Ti2Sc2Ge2N (100) [I4/mmm], 8.0 Å film by HSE06 => theoretical band gap 0.00 eV
MnMg2I6 [P-31m], sheet, 1 layer by r2SCAN => ionization energy 6.27 eV
Ru2Si [Pnma] by r2SCAN => formation energy -0.40 eV per atom
Cu3Au-type Ir3V, indium-on-iridium substitution, 1 in 24 by TM => density of states within about 0.4 eV of the Fermi level 0.679 states/eV per atom
L12 TiIr3 [Pm-3m], (111) surface, 11.1 Å film by LDA => density of states within about 0.2 eV of the Fermi level 1.030 states/eV per atom
open-framework silicon (Si24), substitutional zinc impurity (site 1 of 3), 1 in 60 by r2SCAN => lattice constant a 3.815 Å, lattice constant b 10.74 Å, lattice constant c 12.72 Å, mean distance from the doped site to its 4 nearest neighbours 2.439 Å, change in volume per atom 0.019 %
Ga2Cu2Se3Te [C2] by r2SCAN => formation energy -0.50 eV per atom
Zr5C4N (001) [Immm], 16.4 Å film by r2SCAN => work function 3.11 eV
Zn2Ni3O8 [C2/m], sulfur-on-oxygen substitution (next to 3 Ni), 12.5% S by PBEsol (remark: doubtful: the moment doesn't fit the electron count, so bands are partly filled on this k-mesh) => net spin moment of the cell 0.839 μB, largest spin moment on one atom 0.425 μB
zinc-blende manganese selenide [F-43m] by PBEsol => magnetic moment 2.44 μB per atom
Ta2BaNaO6 [C2/m], nitrogen-on-oxygen substitution (site 2 of 2), 1 in 18 by r2SCAN => substitution energy 2.70 eV
Rb4SeTe [R-3m], (11-20) surface, 11.6 Å film by r2SCAN => ionization energy 3.54 eV
Au2ScY2 [P4/mbm] by PET-OMAD-S (machine-learned potential) => elastic constant C44 31.85 GPa, Poisson's ratio (Hill average) 0.413
TaHf2S2Se4 [P3m1], neutral tantalum vacancy, 36-atom cell by HISS => density of states within about 0.4 eV of the Fermi level 0.118 states/eV per atom
Al2ScSi2 (0001) [P-3m1], 18.5 Å film by LDA => work function 4.30 eV
CoCuS2 (11-20) [R-3m], 11.6 Å film by HISS => electron affinity 4.76 eV
FeB-type zirconium monogermanide (001), 10.7 Å film by HSE06 (remark: doubtful: it includes the strain energy of another functional's geometry) => surface energy 1.47 J/m²
Al2GaSc2N5 [R3m], neutral scandium vacancy (site 2 of 2), 40-atom cell by LDA (remark: doubtful) => net spin moment of the cell 0.916 μB
CsInVCl6 [P312] by HSE06 (remark: not the ground state) => theoretical widest gap near the Fermi level 2.688 eV, theoretical gap between filled and empty levels 2.688 eV, largest spin moment on one atom 2.615 μB
Sn2SiGe2 [C2/m] by PBEsol => volume 21.7 Å³ per atom
Al2CoRu [P4mm], gold-on-cobalt substitution (site 3 of 3), 1 in 12 by PBEsol => substitution energy 0.31 eV
YScPt2 [P21/m], Co substituting for Pt (10-fold site), 1 in 16 by PBEsol => substitution energy 2.12 eV
Sn2NbS6 [R-3], sheet, 2 layers by LDA (remark: doubtful: the cells may differ in a second way, such as a distortion that only some of them made, so their differences needn't come from the stated change) => work function 6.18 eV
Ni2PdCoFe2, (100) film, about 11 Å thick (on the ordered crystal's own axes), with Ir for the outermost Ni by HSE06 => magnetic moment 1.73 μB per atom